Calculations on SrMgPt4Sn2 (space group R-3m) with optB88-vdW (remark: doubtful: it includes the strain energy of another functional's geometry) yield a ΔEf of -0.72 eV atom⁻¹.
Calculations on Hf2Ta5 (space group I4/mmm) with MACE-MPA-0 (machine-learned potential) yield a ΔEf of 0.05 eV atom⁻¹.